Calculations on RhScZnO4 [Imma] with DFT-r2SCAN yield a rms displacement along one axis (O, 0 K) of 5.1 pm, a rms displacement along one axis (O, 300 K) of 7.1 pm, a rms displacement along one axis (Sc, 0 K) of 4.2 pm, a rms displacement along one axis (Sc, 300 K) of 7.0 pm, a rms displacement along one axis (Zn, 0 K) of 4.0 pm and a rms displacement along one axis (Zn, 300 K) of 7.4 pm.
Calculations on 2H-MoS2 [P6_3/mmc] with DFT-r2SCAN yield a rms displacement along one axis (S, 0 K) of 4.5 pm, a rms displacement along one axis (S, 300 K) of 7.6 pm, a rms displacement along one axis (Mo, 0 K) of 3.2 pm and a rms displacement along one axis (Mo, 300 K) of 6.6 pm.
With DFT-r2SCAN, we obtain for CdPrSbO [P4/nmm] a rms displacement along one axis (O, 0 K) of 5.8 pm, a rms displacement along one axis (O, 300 K) of 9.2 pm, a rms displacement along one axis (Cd, 0 K) of 4.5 pm, a rms displacement along one axis (Cd, 300 K) of 12.4 pm, a rms displacement along one axis (Sb, 0 K) of 4.1 pm and a rms displacement along one axis (Sb, 300 K) of 10.9 pm.
With DFT-r2SCAN, we obtain for BiGaO3 [Pcca] a rms displacement along one axis (O, 0 K) of 6.1 pm, a rms displacement along one axis (O, 300 K) of 10.7 pm, a rms displacement along one axis (Ga, 0 K) of 3.8 pm, a rms displacement along one axis (Ga, 300 K) of 7.8 pm, a rms displacement along one axis (Bi, 0 K) of 3.2 pm and a rms displacement along one axis (Bi, 300 K) of 8.5 pm.